First-principles data

amorphous In-Ga-Zn-O (In:Ga:Zn = 1:4:1), In atom (bonded to 6 O; to 5 O without the defect; 3.54 Å from the defect) at interstitial H (charge -1; as H on metal; nearest metals In at 1.8 Å, In at 3.0 Å, Ga at 3.1 Å, Ga at 3.2 Å and Ga at 3.2 Å) | DFT (r2SCAN) (remark: not checked against measurements; a learned potential made the glass; usually not the lowest form at this charge; includes a lasting rearrangement of the glass; without the cell's charged background, about 0.2 eV higher per unit of positive charge; with the core hole its sign may differ) | initial-state In 1s binding-energy shift (relative to its element's mean in the defect-free film): 0.09 eV | initial-state In 1s binding-energy shift (relative to the same atom without the defect): -0.12 eV
reactant complex of the gas-phase abstraction Sc(MeCp)3 + OH → Sc(cyclo[C(CH2)CHCHCHCH])(MeCp)2 + H2O, spin doublet | r2SCAN-D4//ωB97X-D3(BJ) (remark: not checked against measurements) | enthalpy at 298 K relative to the separated reactants: -252.2 kJ/mol
reaction SiI4* → SiI3* + I* on Si-terminated ZrSi2(021) (axes c < a < b) | harmonic transition-state theory on optB88-vdW//rev-vdW-DF2 (remark: the same calculation in rev-vdW-DF2 missed its lab check on barriers; it probably has a faster way to split) | log10 of the forward rate constant in s⁻¹ (200 °C): 11.1 | log10 of the forward rate constant in s⁻¹ (300 °C): 11.4 | log10 of the forward rate constant in s⁻¹ (400 °C): 11.6 | log10 of the backward rate constant in s⁻¹ (300 °C, per site at unit coverages): 1.2
monoclinic HfO2, Ba-W pair (Ba_Hf–W_Hf), charge -1, spin 1/2, about C1 symmetry, nucleus: Hf with 7 O at 2.06 to 2.23 Å, 3.85 Å from the atom with the most spin | PBEsol on HSE06 geometries (remark: hardly checked against measurements for such a metal; the isotropic part lacks core polarization) | isotropic ¹⁷⁷Hf hyperfine coupling a: 19.7 MHz | axial ¹⁷⁷Hf hyperfine coupling b (A∥ = a + 2b): 1.23 MHz
hexagonal CSi (P63mc), Cl substituting for C at the C core of an intrinsic (vacancy-type) Frank partial, polytype 4H, Burgers vector b = 1/4[0001], line sense ⟨11-20⟩, fault lying in (0001), best core structure located, defects 12.3 Å apart along the core | DFT (r2SCAN) | distance from Cl to its nearest atom (in the bulk, charge +3): 2.28 Å | Löwdin charge of Cl (in the bulk, charge +3): 0.12 e
amorphous InZnO_x (In/Zn = 1/2), O atom (neighbours Zn at 1.92 Å (which has 4 O), Zn at 1.97 Å (4 O), Zn at 1.99 Å (4 O), In at 2.22 Å (6 O); 3.55 Å from the defect) at an O vacancy (charge 0; the missing O was bonded to 4 Zn; nearest metals Zn at 1.6 Å, Zn at 1.7 Å, Zn at 1.8 Å, Zn at 2.4 Å and Zn at 3.4 Å) | LAK ΔSCF on r2SCAN geometries (remark: not checked against measurements; a learned potential made the glass) | core-level O 1s binding-energy shift (relative to its element's mean in the defect-free film): 0.14 eV
the gas-phase dissociative ionization e⁻ + ZnMe(tBu) → ZnMe⁺ + tBu + 2 e⁻ | CCSD(T)//ωB97X-D3(BJ) (remark: not checked against measurements) | thermochemical threshold energy at 0 K: 10.04 eV
Na on free-standing pristine 1L 1H-WSe2 under +4% biaxial strain (tensile) | rev-vdW-DF2 on r2SCAN+rVV10 geometries (remark: not checked against measurements) | barrier to pass through the sheet from where it lands: 4.07 eV
Ru(Me-amd)2(CO)2 adsorbed on Ru(10-15) precovered with 10.6 B per nm², 1.69 nm² cell, Me-amd: N,N'-dimethylacetamidinate | optB88-vdW//rev-vdW-DF2 (remark: the same calculation in rev-vdW-DF2 missed its lab check on clean surfaces; the surface itself rearranges; a bond is so stretched that an adsorbate may be little more than its pieces; an adsorbed state may be short-lived; the search may have missed a lower arrangement of the layer; the clean surface was searched harder than the layer; it binds differently on the clean surface) | change in adsorption energy from the clean surface (positive if weaker): 2.21 eV
amorphous In-Zn oxide (In:Zn = 1:1), O atom (neighbours Zn at 1.90 Å (which has 4 O), Zn at 1.98 Å (4 O), Zn at 2.00 Å (4 O), In at 2.13 Å (5 O)), defect-free, quenched sample 7, 1 eV broadening, energy scale calibrated to ZnO's measured peak | r2SCAN with half a core hole (remark: not checked against measurements; a learned potential made the glass) | peak cross-section of the O K-edge absorption (1st of 2 peaks): 1.29 Mb | peak cross-section of the O K-edge absorption (2nd of 2 peaks): 0.56 Mb
amorphous phase of Zr2Al2O7, one Ne atom, most stable site in a single supercell, center 2.04 Å from the nearest unperturbed host atom, shortest guest–host distance d(Ne–O) = 2.46 Å | PBE0-D3(BJ) on r2SCAN+rVV10 geometries (remark: not checked against measurements; a learned potential made the glass; bonds of the glass change) | solution energy (from the free gas, negative if bound): 0.85 eV
α-quartz O2Si (P3221), C-Hf pair (C_Si–Hf_Si), charge +1, spin 1/2, about C1 symmetry, nucleus: Si with 4 O at 1.60 to 1.62 Å, 3.38 Å from the atom with the most spin | r2SCAN on HSE06 geometries | net spin on the atom (in its Voronoi cell): 0.000 electrons
monoclinic ZrO2 (P21/c), Sr on Zr's site next to Ta on Zr's site, charge 0, spin 1/2, about C1 symmetry, nucleus: Zr with 7 O at 1.98 to 2.47 Å, 2.1 Å from the atom with the most spin | hybrid DFT (HSE06) (remark: this charge is never the stable one; the isotropic part is numerically unsure by about 3 MHz; the isotropic part lacks core polarization) | isotropic ⁹¹Zr hyperfine coupling a: 16.0 MHz
zinc blende Si0.5Ge0.5 (F-43m), vacancy-H pair (V_Si–H_i), ordered alloy, total magnetic moment 0 μB for q = +1 and 1 μB for q = 0 | DFT (r2SCAN) (remark: one charge would lose its carrier to a band) | mass-weighted displacement ΔQ between the charge states (+1/0): 2.93 amu^½ Å | largest displacement of an atom between the charge states (+1/0): 0.18 Å
slab model of the orthorhombic Pca21 ZrO2 (111) surface (free-standing, 6 cation layers), polar axis c, 1 OH⁻ on the positive face and 1 H⁺ on the negative face, with 1 Sr for Zr and 1 O vacancy per 46 Å² cell, dopants in the outermost cation layer at the negative face | r2SCAN on r2SCAN+rVV10 geometries (remark: not checked against measurements; includes a lasting rearrangement of the host) | solution energy (taking up rock-salt SrO and giving off monoclinic ZrO2): -1.294 eV per Sr
AlSb (F-43m), Nb on Al's site, with the pure elements as reservoirs | hybrid DFT (HSE06) (remark: a hybrid suits this metal reservoir poorly; not checked against measurements) | formation energy with Fermi level in mid gap: 2.20 eV | most stable charge with Fermi level in mid gap: 0.00 e | formation energy with Fermi level at valence band top (charge +1): 2.13 eV | formation energy with Fermi level at valence band top (charge 0): 2.20 eV | formation energy with Fermi level at valence band top (charge -1): 3.61 eV | formation energy with Fermi level at valence band top (charge -2): 5.28 eV
the aqueous equilibrium [Pt(OH)4(H2O)2] + NO3⁻ + H⁺ ⇌ [Pt(NO3)(OH)3(H2O)2] + H2O, ligand, in any protonation state: nitrate | r2SCAN-D4/SMD//B3LYP-D4 with no outer waters and a literature proton hydration energy (remark: not checked against measurements, and ωB97M-V/SMD's mean absolute error on binding constants is 9.3 log units) | log10 of the equilibrium constant at 25 °C: 5.5
the reaction Al(CH3)2Cl* → Al(CH3)2* + Cl* on Al/Rh-terminated RhAl(110) precovered with 3.0 CH2CHCH2 per nm², 1.01 nm² cell | harmonic transition-state theory on RPBE//rev-vdW-DF2 (remark: may be too fast, as any rise to the separated fragments isn't counted) | log10 of the forward rate constant in s⁻¹ (200 °C): 4.2 | log10 of the forward rate constant in s⁻¹ (300 °C): 5.7 | log10 of the forward rate constant in s⁻¹ (400 °C): 6.8 | log10 of the reaction probability per collision from the gas (300 °C, if the layer doesn't block it): -13.8
alpha-Al2O3 (R-3c), C-Si pair (C_Al–Si_Al), charge +1, spin 1/2, about C3 symmetry, nucleus: Al with 6 O at 1.82 to 2.17 Å, 3.0 Å from the atom with the most spin, mean of 3 alike | hybrid DFT (HSE06) | quadrupole coupling eQVzz/h of ²⁷Al: 5.09 MHz | field-gradient asymmetry η: 0.58 | net spin on the atom (in its Voronoi cell): 0.003 electrons | net s spin on the atom (in its PAW sphere): 0.001 electrons | net p spin on the atom (in its PAW sphere): 0.001 electrons | net d spin on the atom (in its PAW sphere): 0.001 electrons
atomic Al adsorbed on Al/Ir-terminated IrAl(110) precovered with 7.8 Cl per nm², 1.02 nm² of surface per periodic cell | optB88-vdW//rev-vdW-DF2 (remark: the same calculation in rev-vdW-DF2 missed its lab check on clean surfaces; the surface itself rearranges; the layer rearranges into a higher form than its reference, and a lower one may exist; an adsorbed state may be short-lived) | formation energy (against Al(s)): 0.74 eV | change in adsorption energy from the clean surface (positive if weaker): 1.66 eV
rutile GeO2, As-N pair (As_Ge–N_O), charge +1, spin 1/2, about Cs symmetry, nucleus: Ge with 5 O at 1.86 to 1.88 Å and 1 N at 1.97 Å, 1.97 Å from the atom with the most spin | hybrid DFT (HSE06) | quadrupole coupling eQVzz/h of ⁷³Ge: -10.6 MHz | field-gradient asymmetry η: 0.85 | net spin on the atom (in its Voronoi cell): -0.007 electrons | net s spin on the atom (in its PAW sphere): -0.004 electrons | net p spin on the atom (in its PAW sphere): -0.009 electrons | net d spin on the atom (in its PAW sphere): -0.001 electrons
bare monoclinic WO3(001), recoil ejection of WO from the surface, kick along the outward normal to the group WO as a whole, which has 5 W-O bonds to the surface and whose W lies 1.65 Å below the highest atom, 1.08 nm² cell at 0 K | HSE06 on r2SCAN geometries (remark: not checked against measurements) | frozen-atom removal energy (to take neutral WO far away with every atom frozen): 19.46 eV
yttrium aluminum garnet (Al5O12Y3), Ir atom occupying an Al lattice site (Ir_Al), site 16a, first coordination shell 6 × O, average site–O distance 1.92 Å | DFT (r2SCAN) | distance from the Ir atom to its nearest neighbour, O (charge +2): 1.97 Å | displacement of the Ir atom from the lattice site (charge +2): 0.00 Å | distance from the Ir atom to its nearest neighbour, O (charge +1): 2.00 Å | displacement of the Ir atom from the lattice site (charge +1): 0.00 Å | distance from the Ir atom to its nearest neighbour, O (charge 0): 2.08 Å | displacement of the Ir atom from the lattice site (charge 0): 0.00 Å
zinc blende SZn, Mn at an interstitial site (Mn_i) | DD-RSH-CAM (remark: a lower state may be missing; a further charge may be stable; this method missed its lab check) | highest stable charge: 2 e | lowest stable charge: 0.00 e
reaction CuI* → Cu* + I* on Al/Cu-terminated η2-CuAl(001) (axes b < c < a) | RPBE//rev-vdW-DF2 (remark: the saddle has no imaginary mode on a rigid slab) | activation barrier from the adsorbed reactant: 0.45 eV | energy of the transition state relative to the gas-phase reactant: -2.13 eV
monoclinic GaInO4Zn (P2/m), Al-vacancy pair (Al_Ga–V_Zn), ordered cations, spin moment of 1 μB in the +1 charge state and 0 μB in the 0 charge state | hybrid DFT (HSE06) (remark: one charge is never the lowest (negative U)) | transition level above valence band (+1/0): 1.30 eV | transition level below conduction band (+1/0): 1.72 eV
[Sr(C2H4NO2)(OH)(H2O)6]⁰(aq), distorted dodecahedral, singlet, ligand bound by 1 carboxyl O; ligand, in any protonation state: glycinate | ωB97M-V/SMD//B3LYP-D4 with no outer waters | intrinsic atomic orbital charge on Sr: 1.79 e | intrinsic atomic orbital charge on the glycinate ligand: -0.73 e | mean intrinsic atomic orbital charge per water ligand: -0.06 e | intrinsic atomic orbital charge on the hydroxide ligand: -0.72 e | intrinsic atomic orbital charge on the most positive H: 0.424 e
product complex of Mo(N(CH3)2)4 + Si2H6 → Mo(N(CH3)2)3(SiH3) + SiH3N(CH3)2 (gas-phase silylation), S = 0 | PW6B95-D3(BJ)//ωB97X-D3(BJ) (ωB97X-V for some structures) (remark: not checked against measurements) | enthalpy at 298 K relative to the separated reactants: -2.3 kJ/mol
metal-ferroelectric-metal stack of (001)-oriented P4mm PbTiO3 and Pt(001) electrodes at zero bias, 17 cation planes thick, ending in TiO2, fcc Pt strained to fit the film, abrupt single-domain model, with Al in place of all the outermost cations at its top interface, polarized toward the top interface, at the interface that the polarization points toward | r2SCAN+rVV10 (remark: not checked against measurements) | areal density of contacts from the film's O to the electrode's Pt: 13.3 per nm² | shortest length of contacts from the film's O to the electrode's Pt: 2.25 Å | mean length of contacts from the film's O to the electrode's Pt: 2.25 Å | areal density of contacts from the film's Al to the electrode's Pt: 26.6 per nm² | shortest length of contacts from the film's Al to the electrode's Pt: 2.94 Å | mean length of contacts from the film's Al to the electrode's Pt: 2.94 Å
the gas-phase protolysis NbBr5 + H2O2 → Nb(OOH)Br4 + HBr | PBE0-D3(BJ)//ωB97X-D3(BJ) (remark: the same calculation in ωB97M-V missed its lab check on transition metals' reaction enthalpies) | reaction enthalpy at 298 K: -17.4 kJ/mol
β-Si3N4(10-10) with 4.5 NH2 and 4.5 NH per nm², band of the Si-N stretch of NH2 bonded to Si (2 modes per cell) at the reacting site after the step N-H* + HfCl4 → N-HfCl3* + HCl, 1.3 nm² cell | r2SCAN+rVV10 (remark: such values missed their lab check in r2SCAN+rVV10; the product may have lower forms) | harmonic wavenumber (intensity-weighted mean): 804 cm-1 | harmonic wavenumber with D in place of H: 773 cm-1
reaction Mo(CH2CHCH2)Cp(CO)2* → Mo(CH2CHCH2)Cp(CO)* + CO* on Mo(110) precovered with 11.4 H per nm², 1.75 nm² of surface per periodic cell | rev-vdW-DF2 (remark: this method missed its lab check on clean surfaces' barriers; the barrier may be far too high, as the top wasn't joined to the reactant; no saddle, as the path falls straight to the products) | energy of the proposed path's top relative to the gas-phase reactant: -2.78 eV